formula  space group  theory  density [g/cm³]  energy above competing phases [meV/atom]  cohesive energy [eV/atom]  states at Fermi level [per eV per atom]
Ru3Zr4Mg2Na2  I4/mmm  DFT-r2SCAN  5.32  79  4.61  0.43